The (11-20) face of rhombohedral Cd₂Zn₂S₃Te (space group R3m) (10.1 Å slab) was studied in GGA-PBEsol, where its ionization potential equals 5.32 eV.
A (10-10) film of SrAl (about 12 Å thick) was studied in HSE, where its work function equals 2.70 eV.
A sheet of gray As (space group R-3m) (1 layer) was studied in r2SCAN+D4, where its conduction band minimum below the vacuum level equals 3.73 eV.
monoclinic RuBiAs (space group P2₁/c) was studied in PET-MAD-S 1.6 (machine-learned potential), where its enthalpy of formation equals -0.19 eV atom⁻¹.
Within LDA, a neutral missing S atom (V_S) (site 1 of 2) in triclinic Ge₈S₃Se₅ (space group P1) (32-atom simulation cell, with respect to the elemental phases) is found to have an E_form of 2.46 eV.
Within HSE, a neutral In vacancy (12-fold site) in ZrIrIn5 (space group P4/mmm) (28-atom cell) is found to have an electronic DOS in a window of about ±0.4 eV centered on the Fermi energy of 0.315 states/eV per atom.
A neutral missing O atom (V_O) in tetragonal YAlO₂S (space group P4mm) (40-atom simulation cell, with respect to the elemental phases) was studied in r²SCAN, where its E_form equals 6.58 eV.
Within r²SCAN, tetragonal MgBeSe₂ (space group I-42d) is found to have an enthalpy of formation of -1.16 eV atom⁻¹.
Within HSE, the (110) face of tetragonal Ni₄CuAl₃ (space group P4/mmm) (10.2 Å slab) (remark: doubtful: it includes the strain energy of another functional's geometry) is found to have a surface energy of 1.73 J/m2.
Bi replacing Pb (Bi_Pb) in cubic PbHg₃Te₄ (space group P-43m) (1/4 substitution) was studied in SG4 (remark: doubtful), where its ΔE_sub equals 0.34 eV.
Within r²SCAN, Ta replacing Hf (Ta_Hf) in tetragonal Hf₄InSn (space group P4/mcc) (1/16 substitution) is found to have an electronic DOS in a window of about ±0.4 eV centered on the Fermi energy of 0.585 states/eV per atom.
Within r2SCAN+rVV10, the (100) face of orthorhombic Cd₄HgS₄Te (space group Imm2) (8.5 Å slab) is found to have a calculated minimum direct energy gap of 1.168 eV.
Within LDA, Fe substituting for Mn in Mn2PdNi9 (space group P4/mmm) (25% Fe) is found to have an electronic DOS in a window of about ±0.4 eV centered on the Fermi energy of 1.404 states/eV per atom, a spin polarization ratio near the Fermi energy of -8.44 %, a total magnetic moment per cell of 20.64 μ_B and a largest on-site spin moment of 2.872 μ_B.
The (100) surface of HfTiS4 (space group P21) (11.6 Å film) was studied in HSE12, where its calculated electronic band gap equals 1.59 eV.
Within HSEsol+SOC, the (100) face of orthorhombic PbCdSnTe₃ (space group Imm2) (6.6 Å slab) (remark: doubtful: it includes the strain energy of another functional's geometry) is found to have a surface energy of 0.51 J/m2.
Within HSE, a film with its surfaces parallel to the (001) planes of CaInF₆ (around 13 Å in thickness) is found to have an electronic DOS in a window of about ±0.2 eV centered on the Fermi energy of 1.444 states/eV per atom.